According to r2SCAN+U, Li5Fe3O8 in P2/m (remark: the magnetic order is undecided) has a net magnetization of 0.81 Bohr magnetons per atom.
According to r²SCAN, RuAt2 in Fd-3m has a net magnetization of 0.00 Bohr magnetons per atom.
According to r2SCAN+rVV10, AgCuBr4 in P-1 (remark: the magnetic order is undecided) has a net magnetization of 0.04 Bohr magnetons per atom.
At the r²SCAN level, Ge1 Hf1 S1 in #139 shows a net magnetization of 0.00 Bohr magnetons per atom.